DFT results

Task: estimate the r2SCAN result for Ba interstitial in a-InGaZnO4 (EF = Eg/2 above the VBM) (remark: not checked against measurements; a learned potential made the glass).
Answer: stable charge state q 2 e

Q: What does r2SCAN+rVV10 on r2SCAN geometries give for one Cu interstitial in organosilicate glass (SiCOH) with one CH3 per Si (EF = Eg/2 above the VBM) (remark: not checked against measurements; the glass is a bond-switching model)?
A: The stable charge state q is 1 e.

Task: estimate the PBEsol on r2SCAN geometries result for Zn interstitial in a-Si4O5N2 (EF = Eg/2 above the VBM) (remark: not checked against measurements; a learned potential made the glass; no lower charge was tried).
Answer: stable charge state q 0.00 e

Q: What does r2SCAN give for an interstitial Al atom in amorphous hydrogenated silicon carbonitride, a-SiCN:H, containing 21 at.% H (EF = Eg/2 above the VBM) (remark: not checked against measurements; the glass is a bond-switching model; no lower charge was tried; the guest binds to a flaw of the glass in some cells; an electronic state is unsure)?
A: The stable charge state q is 0.00 e.

Task: estimate the r2SCAN+rVV10 on r2SCAN geometries result for an extra Rb atom in fluorosilicate glass (SiOF) with 7% F (Fermi level at mid-gap) (remark: not checked against measurements; the glass is a bond-switching model).
Answer: stable charge state q 1 e

Q: What does r2SCAN+rVV10 on r2SCAN geometries give for Co interstitial in a-SiO2 (EF = Eg/2 above the VBM) (remark: not checked against measurements; a learned potential made the glass)?
A: The stable charge state q is 1 e.

Q: What does r2SCAN give for Cu interstitial in a-WO3 (EF = Eg/2 above the VBM) (remark: not checked against measurements; a learned potential made the glass)?
A: The stable charge state q is 2 e.

Q: What does DD-PBE0 on r2SCAN geometries give for a single Ru impurity atom in amorphous BN with sp² bonding (EF = Eg/2 above the VBM) (remark: not checked against measurements; the glass is a bond-switching model)?
A: The stable charge state q is 0.00 e.

Task: estimate the DD-PBE0 on r2SCAN geometries result for Li interstitial in a-MgAl2O4 (EF = Eg/2 above the VBM) (remark: not checked against measurements; a learned potential made the glass).
Answer: stable charge state q 1 e

Task: estimate the DD-PBE0 on r2SCAN geometries result for an extra Rh atom in amorphous Si3N4 (Fermi level at mid-gap) (remark: not checked against measurements; a learned potential made the glass; no lower charge was tried; the guest binds to a flaw of the glass in some cells).
Answer: stable charge state q -1 e

Task: estimate the DD-PBE0 on r2SCAN geometries result for an extra Ru atom in porous organosilicate glass (SiCOH) with two methyl groups to three Si (EF = Eg/2 above the VBM) (remark: not checked against measurements; the glass is a bond-switching model).
Answer: stable charge state q 1 e

Q: What does DD-PBE0 on r2SCAN geometries give for Ga interstitial in a-Si3N4 (EF = Eg/2 above the VBM) (remark: not checked against measurements; a learned potential made the glass; the guest binds to a flaw of the glass in some cells)?
A: The stable charge state q is 1 e.

Q: What does PBEsol on r2SCAN geometries give for one Ca interstitial in organosilicate glass (SiCOH) with one CH3 per Si (EF = Eg/2 above the VBM) (remark: not checked against measurements; the glass is a bond-switching model)?
A: The stable charge state q is 2 e.

Task: estimate the r2SCAN+rVV10 on r2SCAN geometries result for an extra Mo atom in organosilicate glass (SiCOH) with one methyl group to each Si (Fermi level at mid-gap) (remark: not checked against measurements; the glass is a bond-switching model; a higher charge may be more stable).
Answer: stable charge state q 1 e

Task: estimate the HSE06 on r2SCAN geometries result for interstitial Cu at the core of the 30° Shockley partial dislocation with Ga core atoms in GaAs in F-43m (Burgers vector 1/6⟨112⟩, line along ⟨110⟩, glide plane (111), core structure: glide set, with its core atoms paired along the line, one defect per 16.0 Å of line) (remark: not checked against measurements).
Answer: thermodynamically stable defect charge state at the core, midgap Fermi level 1 e and most stable charge state in the bulk with the Fermi level at mid-gap 1 e

Q: What does DD-PBE0 on r2SCAN geometries give for Sr interstitial in a-Al2O3 (EF = Eg/2 above the VBM) (remark: not checked against measurements; a learned potential made the glass)?
A: The stable charge state q is 2 e.